InAu2Sc, (110)-oriented film, about 7 Å thick, with Li for the outermost Au by AM05 (remark: doubtful) → D(E) averaged from about 0.2 eV below to about 0.2 eV above E_F 0.837 states/eV per atom
body-centered tetragonal In, (001)-oriented surface, 9.0 Å film by PBEsol → D(E) averaged from about 0.2 eV below to about 0.2 eV above E_F 0.490 states/eV per atom
EuGe2-type BaSi2, (11-20)-oriented surface, 6.1 Å film by RPBE+D3 → D(E) averaged from about 0.2 eV below to about 0.2 eV above E_F 0.508 states/eV per atom
MoRh (P-6m2) by PBE → D(E) averaged from about 0.2 eV below to about 0.2 eV above E_F 0.926 states/eV per atom, average Fermi velocity 4.955 10⁵ m/s
PtCu5 (Cmmm), (010) surface, 5.4 Å film by r²SCAN (remark: doubtful: the k-mesh, or the interpolation on it, may be too coarse) → D(E) averaged from about 0.2 eV below to about 0.2 eV above E_F 0.247 states/eV per atom
NbWSi4 (C2/m), (100) surface, 8.0 Å film by LDA → D(E) averaged from about 0.2 eV below to about 0.2 eV above E_F 0.580 states/eV per atom
MoSi2C3 (Imm2), (010) surface, 19.2 Å film by PBE → D(E) averaged from about 0.2 eV below to about 0.2 eV above E_F 0.403 states/eV per atom
TiHfC2 (P4/mmm), (110)-oriented surface, 8.9 Å film by PBE → D(E) averaged from about 0.2 eV below to about 0.2 eV above E_F 0.172 states/eV per atom
Ni2KS2 (I4/mmm) by r²SCAN → D(E) averaged from about 0.2 eV below to about 0.2 eV above E_F 0.815 states/eV per atom, spin polarization near the Fermi level -36.80 %, largest local magnetic moment (spin contribution) 0.856 μB
NiPd, (110)-oriented film, about 9 Å thick ({100} on the underlying cubic axes) by r²SCAN → D(E) averaged from about 0.2 eV below to about 0.2 eV above E_F 1.166 states/eV per atom, spin polarization near the Fermi level -75.60 %, largest local magnetic moment (spin contribution) 1.074 μB
Ag2CuSn (Pmn21), (100) surface, 9.2 Å film by PBE → D(E) averaged from about 0.2 eV below to about 0.2 eV above E_F 0.247 states/eV per atom
AlGaSb2 (Cm) by r²SCAN → D(E) averaged from about 0.2 eV below to about 0.2 eV above E_F 0.361 states/eV per atom
Al6CuNi2Pt (P3m1) by PBEsol → D(E) averaged from about 0.2 eV below to about 0.2 eV above E_F 0.214 states/eV per atom
TiGeSi (F222) by PBE → D(E) averaged from about 0.2 eV below to about 0.2 eV above E_F 0.357 states/eV per atom
CoNiAl2, (110) film, about 8 Å thick, with In for the outermost Al by PBE → D(E) averaged from about 0.2 eV below to about 0.2 eV above E_F 0.591 states/eV per atom
6R-TaS2 (R3m), two-dimensional crystal, 3 layers by rev-vdW-DF2 → D(E) averaged from about 0.2 eV below to about 0.2 eV above E_F 0.622 states/eV per atom